a 5-atom Ta cluster on monolayer MoTe2, lowest form found, unreacted with the surface by r2SCAN+rVV10 (remark: this method missed its lab check) => energy per atom relative to the bulk metal 3.07 eV, binding energy per atom against free atoms (positive if bound) 5.24 eV
3-atom Ti cluster on the bare, p(2×2)-reconstructed Ge(100) surface with buckled dimers, lowest form found, including any reaction with the surface by PBEsol (remark: the same calculation in r2SCAN+rVV10 missed its lab check; an atom lies within the surface; it reacts with the surface, and a lower structure may well be missing) => energy per atom relative to the bulk metal -0.03 eV, binding energy per atom against free atoms (positive if bound) 5.85 eV
a 5-atom Mo cluster on bare IrO2(110), lowest form found, unreacted with the surface by PBEsol (remark: the same calculation in r2SCAN+rVV10 missed its lab check; rests on an intact structure that is metastable against reacting with the surface; the thin slab distorts) => energy per atom relative to the bulk metal 0.87 eV, binding energy per atom against free atoms (positive if bound) 6.25 eV, energy to split into adsorbed clusters of 3 and 2 atoms 0.07 eV
a 2-atom Pd cluster on monolayer 1T-SnS2, lowest form found, unreacted with the surface by r2SCAN+rVV10 (remark: this method missed its lab check; rests on an intact structure that is metastable against reacting with the surface; this method wrongly makes the bulk metal magnetic; the flat form isn't level) => energy per atom relative to the bulk metal 1.17 eV